DFT results

With PET-OMat-S (machine-learned potential), we obtain for CuFeHf2 (No. 123) a bulk modulus K of 135 GPa.
With DFT-HSE06, we obtain for the (010) face of Ga2MnO8W (No. 65) (thickness t = 10.0 Å) an ionization potential of 8.24 eV.
Calculations on a Cu_Au center in AuCNi3 (No. 221) (1 of 8 replaced) with DFT-r2SCAN (remark: doubtful: it includes the strain energy of another functional's geometry) yield a ΔE_sub of -0.01 eV.
Calculations on IrLaO6Sb (No. 149) with DFT-r2SCAN yield a net magnetization of 0.11 μB per atom.
Calculations on the (11-20) face of LaMgPd4Sc2 (No. 166) (thickness t = 6.8 Å) with DFT-PBEsol yield a work function Φ of 3.58 eV.
With vdW-DF2, we obtain for In4N2PSb (No. 38) a DOS within ~0.4 eV of EF of 0.192 states/eV per atom.
Calculations on the (100) face of BBaPRu2 (No. 107) (thickness t = 4.0 Å) with DFT-PBEsol yield an average distance from each atom to its closest neighbor of 2.281 Å, a separation of the film's two opposite outermost atomic planes of 2.953 Å and a minimum interatomic distance of 1.970 Å.
Calculations on Ba4O3 (No. 215) with AM05 (remark: doubtful: the gap is so narrow that the bands may be inverted) yield an electron band mass of 0.27 m₀.
With DFT-PBEsol, we obtain for La3LuCo2Sn5 (Cm) an E_form of -0.62 eV atom⁻¹.
Calculations on a P_O center (site 2 of 2) in palladium sulfate (No. 15) (1 of 32 replaced) with WC yield a total spin magnetic moment of the cell of 1 Bohr magnetons and a maximum local spin moment of 0.610 Bohr magnetons.
Calculations on a Sn_Sb center (site 1 of 4) in a sheet of ordered Sb2Se1.5Te1.5 (12.5% Sn doping) with DFT-r2SCAN (remark: doubtful) yield a work function Φ of 5.16 eV.
With WC, we obtain for a Zr_Nb center in L12 NbRu3 (11.1% Zr doping) a DOS within ~0.4 eV of EF of 1.142 states/eV per atom.
With DFT-PBEsol, we obtain for the (10-10) face of GaMgPd (No. 189) (thickness t = 8.5 Å) a DOS within ~0.2 eV of EF of 0.407 states/eV per atom.
Calculations on copper carbodiimide (No. 63) with rev-vdW-DF2 yield an E_form of 0.29 eV atom⁻¹.
Calculations on K3AgAu2As2 (C2/m) with PBEsol+D3(BJ) (remark: doubtful: it includes the strain energy of another functional's geometry) yield an energy relative to the composition-weighted average of K3Au3As2 and K3Ag3As2 in their R-3m forms of -8.140 meV atom⁻¹.
With SOGGA, we obtain for Au9Bi2La (No. 12) a DOS within ~0.4 eV of EF of 0.429 states/eV per atom.
With r2SCAN+SOC, we obtain for the (110) face of MgNbPt2 (No. 123) (thickness t = 6.1 Å) a work function Φ of 4.39 eV.
With DFT-PBEsol, we obtain for Mg2Mn2TeSe3 (Fmm2) (remark: not the ground state) a Debye temperature ΘD from the average sound velocity of 200.2 K.
Calculations on the (100) face of AlAuCa (No. 129) (thickness t = 19.3 Å) with r2SCAN+SOC yield a work function Φ of 3.58 eV.
Calculations on an As_Sn center in CaPtSn (No. 157) (1 of 9 replaced) with HSE03 yield a DOS within ~0.4 eV of EF of 0.388 states/eV per atom.
Calculations on a neutral Vac_Mg center in MgO2Sn (No. 39) (32 atoms per supercell, pure elements as reference) with rVV10 yield an E_f of 4.54 eV.
With DFT-PBEsol, we obtain for a neutral Vac_Ti center in FeIrTi2 (No. 123) (supercell size: 32 atoms) a DOS within ~0.4 eV of EF of 0.686 states/eV per atom, a spin polarisation near the Fermi level of 29.74 %, a total spin magnetic moment of the cell of 3.02 Bohr magnetons and a maximum local spin moment of 0.720 Bohr magnetons.
Calculations on Sn substituting for P in RbPS3 (Immm) (1 in 8) with MACE-MPA-0 (machine-learned potential) yield a ΔE_sub of 0.64 eV.
With DFT (LDA), we obtain for the (001) surface of Y2OS2 (P21/c) (13.4 Å film) a CBM depth below vacuum of 3.86 eV.